First-principles data

compound, space group, method, result
InAl4P5, Imm2, HSE, "calculated direct gap E_g,dir 2.103 eV"
V2MoS5Te, P3m1, PBEsol+DMFT, largest persistent d-electron local moment in the paramagnet 0.741 μ_B; instantaneous d-shell moment (maximum over sites) 1.948 μ_B; ratio of the quasiparticle effective mass to the band mass 1.642